AlCl3 adsorbed on α-cristobalite SiO2(101) with 4.9 OCH3 per nm², coverage 0.61 per nm², reacted: split into AlCl2 (on O) and CH3Cl (with CH3 from the surface, unbound), 1 Al-Cl bond opened by r2SCAN+rVV10 (remark: not checked against measurements; counts from the monomer, though the vapour can be largely dimers; other products may be lower) → E_ads for reactive adsorption from the gas phase (negative if exothermic) -1.74 eV
CF3COOH adsorbed on Si(111), with one H on each top Si atom, coverage 0.87 per nm², reacted: C2H2O2F3 (with H from the surface, on Si) by HSE06-D3//r2SCAN+rVV10 (remark: not checked against measurements; other products may be lower) → E_ads for reactive adsorption from the gas phase (negative if exothermic) -1.44 eV
Sn(NMe2)4 adsorbed on Ru(0001), with a quarter layer of O in hcp hollows (2×2), coverage 0.99 per nm², reacted: split into SnC6H18N3 (on Ru) and C2H6N (on Ru), 1 Sn-N bond opened by rev-vdW-DF2 (remark: not checked against measurements; other products may be lower) → E_ads for reactive adsorption from the gas phase (negative if exothermic) -3.48 eV
EtOH adsorbed on bare monoclinic HfO2(001), coverage 0.95 per nm², reacted: split into C2H5O (on Hf) and H (on O), 1 O-H bond opened by r2SCAN+rVV10 (remark: the surface is metastable, as it has a lower form; other products may be lower) → E_ads for reactive adsorption from the gas phase (negative if exothermic) -2.78 eV
trisilylamine adsorbed on W(110), with half a layer of O in threefold hollows (2×1), coverage 0.88 per nm², reacted: split into Si3NH7 (on O and W) and 2 × H (on W), 2 Si-H bonds opened by vdW-DF2 (remark: not checked against measurements; other products may be lower) → E_ads for reactive adsorption from the gas phase (negative if exothermic) -1.18 eV
MgCp2 adsorbed on Ge(100)-(2×1), with one Cl on each dimer atom, coverage 0.78 per nm², reacted: MgC10H10Cl (with Cl from the surface, on Cl and Ge), 4 Mg-C bonds opened by r2SCAN+rVV10 (remark: not checked against measurements; other products may be lower) → E_ads for reactive adsorption from the gas phase (negative if exothermic) -0.99 eV
OH + bare TiN(111) (Ti-terminated) system, coverage 1.08 per nm², reacted: split into O (on Ti) and H (on Ti), 1 O-H bond opened by vdW-DF2 (remark: the same calculation in r2SCAN+rVV10 missed its lab check; other products may be lower) → E_ads for reactive adsorption from the gas phase (negative if exothermic) -7.50 eV
BH3 on hydroxylated anatase TiO2(001) with 4.7 terminal OH per nm², coverage 0.78 per nm², reacted: split into BH (on O) and H2 (unbound), 2 B-H bonds opened and 1 H-H bond formed by HSE06-D3//r2SCAN+rVV10 (remark: not checked against measurements; electrons probably enter the slab's conduction band, so it's sensitive to the cell and method; the real surface's reconstruction is left out; counts from the monomer, though the vapour can be largely dimers; other products may be lower) → E_ads for reactive adsorption from the gas phase (negative if exothermic) -0.79 eV
NF3 adsorbed at the fluorinated (10-10) face of wurtzite ZnO, 11.9 F per square nanometre, coverage 0.75 per nm², reacted: split into NO (with O from the surface, unbound) and 3 × F (on Zn), 3 F-N bonds opened by RPBE-D3//r2SCAN+rVV10 (remark: not checked against measurements; the surface is metastable, as it has a lower form; other products may be lower) → E_ads for reactive adsorption from the gas phase (negative if exothermic) -3.56 eV
SiH2 adsorbed on bare Ir(111), coverage 0.98 per nm², reacted: split into SiH (on Ir) and H (on Ir), 1 Si-H bond opened by rev-vdW-DF2 (remark: the same calculation in r2SCAN+rVV10 missed its lab check) → E_ads for reactive adsorption from the gas phase (negative if exothermic) -4.97 eV
amorphous Al2O3 bearing 7.2 OH per nm², with adsorbed PCl3, coverage 0.90 per nm², reacted: split into PCl2 (on O) and HCl (with H from the surface, unbound), 1 P-Cl bond opened by RPBE-D3//r2SCAN+rVV10 (remark: not checked against measurements; one small patch, and a learned potential made the glass; the surface is metastable, as it has a lower form; other products may be lower) → E_ads for reactive adsorption from the gas phase (negative if exothermic) -1.34 eV
MeSO3H adsorbed on bare RuO2(110), coverage 0.85 per nm², reacted: split into CH3SO3 (on Ru) and H (on O), 1 O-H bond opened by vdW-DF2 (remark: the same calculation in r2SCAN+rVV10 missed its lab check) → E_ads for reactive adsorption from the gas phase (negative if exothermic) -2.67 eV